Computed values

Formula, System, Theory, Remark, Result
β-Si3N4(0001) surface with 6.0 NH2/nm² and 6.0 NH/nm², "reaction N-H* + SiMe3(NHSiMe3) → N-SiMe3* + SiMe3(NH2) (first ligand exchange), A = 1.50 nm² per surface cell", r2SCAN+rVV10, -, interatomic distance of the newly created Si-N bond in the reaction product 1.72 Å
"methylated amorphous SiO2 (a model of SiOCH), with 2.8 Si-CH3 and 1.4 OH per nm²", "reaction OH* + imidazole → N2C3H3* + H2O, 1.45 nm² cell", r2SCAN+rVV10, one patch of a glass that a learned potential made; the slab may have a lower form, interatomic distance across the newly formed Si–N bond in the relaxed product 1.73 Å